Calculations on rhodium at the Σ5 (310)[001] symmetric tilt grain boundary in fcc copper (energetically preferred site, 0.81 nm² of boundary area per solute atom) with r²SCAN yield a shortest Rh–Cu interatomic distance involving the solute of 2.62 angstrom, a q_Bader of the Rh solute of -0.28 e and a Voronoi cell volume of the Rh solute of 14.3 Å³.